Computed values

a-InGaZnO4, O atom (of a hydroxyl; neighbours Zn at 1.93 Å (which has 4 O), In at 2.25 Å (5 O), In at 2.33 Å (4 O); H at 0.973 Å; 0.97 Å from the defect) at interstitial H (charge -1; as a hydroxyl; nearest metals Zn at 2.4 Å, Ga at 2.6 Å, In at 2.6 Å, In at 2.9 Å and Zn at 3.2 Å)
functional: LAK ΔSCF on r2SCAN geometries
remark: a learned potential made the glass; it may ionize in a larger cell; metals trap two of the electrons, and in HSE06 such forms are almost never as stable as charge +1; includes a lasting rearrangement of the glass; without the cell's charged background, about 0.2 eV higher per unit of positive charge
O 1s core-level shift (CLS) from the mean O binding energy in the pristine film: 1.24 eV

hydroxylated α-cristobalite SiO2(101) (single silanols, 4.9 OH/nm²), O atom (in F4HOW; bonded to H and W; donating an H bond to O) of the adsorbed product of the step O-WF5* + H2O → O-WF4(OH)* + HF (earlier: WF6 binds at O-H and loses F as HF), at a coverage of 0.61/nm²
functional: HSE06 ΔSCF on r2SCAN+rVV10 geometries
remark: not checked against measurements; the product may have lower forms
O 1s core-level shift with respect to O bound to 2 H atoms in gaseous H2O: -1.47 eV

a-HfO2 on a-InGaZnO4, O atom (bonded to 3 In at 2.08 to 2.29 Å; 2.6 Å from the defect's centre; 4.2 Å into the amorphous InGaZnO4 from the interface) at an O vacancy (charge 0; 5.2 Å into the amorphous InGaZnO4 from the interface) in a stack
functional: r2SCAN ΔSCF on HSE06 geometries
remark: atoms' shifts narrowly missed their lab check; one small model of the interface
change in the same atom's O 1s binding energy on introducing the defect: -0.12 eV

Si(100)-(2×1), with one OH and one H on each dimer, and every OH on the same side of the row, O atom (in C3H7O; bonded to C, and to Si of the surface) of reacted acetone (turned into C3H7O (with H from the slab, on Si)), coverage 0.85 per nm²
functional: HSE06 ΔSCF on r2SCAN+rVV10 geometries
remark: not checked against measurements; other products may be lower
core-level O 1s binding-energy shift (relative to O bonded to C in gaseous acetone): -2.01 eV

a-SiO2 on a-InGaZnO4, O atom (bonded to 1 H at 0.97 Å, 1 Si at 1.65 Å and 1 In at 2.30 Å; bonded to the added H; 1.0 Å into the amorphous SiO2 from the interface) at interstitial H (charge +1; 1.8 Å into the amorphous SiO2 from the interface) in a stack
functional: r2SCAN ΔSCF on HSE06 geometries
remark: atoms' shifts narrowly missed their lab check; one small model of the interface; includes a wider rearrangement of the stack
change in the same atom's O 1s binding energy on introducing the defect: 3.12 eV

o-Hf0.5Zr0.5O2(100)/a-SiO2 heterostructure, O atom (bonded to 2 Zr at 2.10 to 2.20 Å and 2 Hf at 2.28 to 2.42 Å; 2.1 Å from the defect's centre; 2.5 Å into the orthorhombic Hf0.5Zr0.5O2 from the interface) at an O vacancy (charge +2; 3.0 Å into the orthorhombic Hf0.5Zr0.5O2 from the interface) in a stack
functional: r2SCAN ΔSCF on HSE06 geometries
remark: atoms' shifts narrowly missed their lab check; one small model of the interface; the alloy is an ordered stand-in
change in the same atom's O 1s binding energy on introducing the defect: 0.39 eV

amorphous oxide with a metal composition of In:Ga:Zn = 2:1:1, O atom (of a hydroxyl; neighbours Zn at 2.04 Å (which has 4 O), Zn at 2.18 Å (4 O), In at 2.18 Å (6 O); H at 0.989 Å; 0.99 Å from the defect) at interstitial H (charge -1; as a hydroxyl; nearest metals In at 2.5 Å, Zn at 2.5 Å, In at 2.6 Å, In at 2.6 Å and Zn at 2.7 Å)
functional: LAK ΔSCF on r2SCAN geometries
remark: a learned potential made the glass; metals trap two of the electrons, and in HSE06 such forms are almost never as stable as charge +1; without the cell's charged background, about 0.2 eV higher per unit of positive charge
O 1s core-level shift (CLS) from the mean O binding energy in the pristine film: 1.56 eV

N-incorporated SiO2 on Si(110), O atom (bonded to 2 Si at 1.61 to 1.68 Å with an angle of 148°; 3.4 Å from the defect's centre; 0.5 Å into the amorphous SiO2 from the interface) at a Si dangling bond (backed by three Si, a centre of the Pb family) (charge -1; 0.6 Å into the Si from the interface) in a stack
functional: r2SCAN ΔSCF on HSE06 geometries
remark: atoms' shifts narrowly missed their lab check; one small model of the interface
change in the same atom's O 1s binding energy on introducing the defect: -0.56 eV